First-principles data

Calculations on rhombohedral Al₂InYO₆ [R32] with LDA yield a volume of 9.7 Å³/atom.